- CdMgO₂(010) surface (space group Pmmn, No. 59), film 4.5 angstroms in thickness: HSEsol theoretical E_gap 2.65 eV
- Ge₂Nb₂Ni(100) surface (space group C2/m, No. 12), film 17.1 angstroms in thickness: HSE12s theoretical E_gap 0.00 eV
- KCaSbI6 (space group P312), (11-20) surface, 15.7 Å film: HSE theoretical E_gap 3.02 eV
- NbInS2, (11-20) film, about 8 Å thick: vdW-DF3-opt1 theoretical E_gap 0.00 eV